Calculated properties

Compound, Symmetry, Theory, Result
ZnSnGePBi, "P1, no. 1", PBEsol, density of states within about 0.4 eV of the Fermi level 0.218 states/eV per atom
IrSeF, P3m1, r2SCAN+D3(BJ), energy of formation -0.9 eV/atom